DFT results

- OH-bearing a-InGaZnO4 + 6.9 HF(ads)/nm² in a rearranged geometry, removal of one surface atom as ZnF2(g), 1.16 nm² supercell: HSE06//r2SCAN+rVV10 (remark: not checked against measurements; a rebuilt layer, which a real surface needn't reach; an upper bound; one patch of a glass that a learned potential made) E_removal (easiest site found, any ligands from the surface) 2.51 eV